First-principles data

CoWP (010) (space group No. 62), 7.5 Å film
functional: DFT (PBEsol)
work function: 4.92 eV

Hf3S2Se2Te2, neutral Te vacancy in a sheet, 27-atom cell
functional: r2SCAN meta-GGA
remark: doubtful
work function: 4.64 eV

MoN (110) (space group No. 139), 8.0 Å film
functional: DFT-LDA
work function: 4.00 eV
experimental value: MoN (phase not stated): work function = 5.33 eV (capacitor top electrode material)

CrB-type NiB (001), 8.9 Å film
functional: DFT-LDA
work function: 5.39 eV

TaW2N3 (11-20) (space group No. 187), 4.4 Å film
functional: DFT (PBE)
work function: 4.16 eV

delafossite InCuO2 (10-10) (space group No. 166), 5.8 Å film
functional: DFT (PBE)
work function: 5.55 eV

C11b NbSi2 (001), 12.3 Å film
functional: DFT (PBE)
work function: 4.18 eV
experimental value: NbSi2 (P6222): work function = 4.2 eV

rutile MoO2 (001) (space group No. 136), 8.0 Å film
functional: DFT (PBE)
work function: 4.03 eV
experimental value: MoO2 (P21/c): work function = 5.9 eV (photoemission spectroscopy)

D022 VNi3 (100) (space group No. 139), 3.5 Å film
functional: r2SCAN meta-GGA
work function: 4.86 eV

hcp Au (space group P63/mmc), (10-10) surface, 10.1 Å film
functional: DFT (PBE)
work function: 5.24 eV
experimental value: Au (Fm-3m): work function = 5.3 eV

ZrTaSnSe2S4, sheet
functional: DFT (PBE)
work function: 5.53 eV

IrCoSi2 (001) (space group No. 4), 4.6 Å film
functional: DFT (PBEsol)
remark: doubtful: the k-mesh, or the interpolation on it, may be too coarse
work function: 4.79 eV

Zn3SiSe (space group No. 156), freestanding sheet, 3 layers
functional: rev-vdW-DF2
remark: doubtful
work function: 4.79 eV

TiSSe (space group No. 156), freestanding sheet, 1 layer
functional: DFT-LDA
work function: 5.68 eV

MgPb3 (space group P-6m2), (11-20) surface, 7.0 Å film
functional: optB88-vdW
work function: 3.52 eV

WMoS4, Bi substituting for Mo in a sheet, 25% Bi
functional: DFT (PBEsol)
work function: 5.53 eV

Hg (space group P63/mmc), (11-20) surface, 21.1 Å film
functional: HSE03
work function: 4.77 eV
experimental value: Hg (solid, R-3m): work function = 4.49 eV

VBr3, sheet
functional: DFT (PBE)
work function: 5.59 eV

Ag (001), 4.1 Å film
functional: DFT (PBE)
work function: 4.54 eV
experimental value: work function = 4.64 eV (fcc, single crystal, (001) face)

RhGe (space group Pnma), (001) surface, 9.7 Å film
functional: DFT (PBE)
work function: 4.45 eV

CaGe, slab model of the (001) surface, about 8 Å thick
functional: DFT-LDA
work function: 3.75 eV

Fe2CoNiB2 (110) (space group No. 42), 3.6 Å film
functional: DFT (PBE)
work function: 4.23 eV

Pd4Co2Si3 (space group Amm2), (010) surface, 20.6 Å film
functional: r2SCAN meta-GGA
remark: doubtful
work function: 4.73 eV

ordered CoGe0.5Si0.5 (100) (space group No. 4), 8.9 Å film
functional: rSCAN
work function: 4.64 eV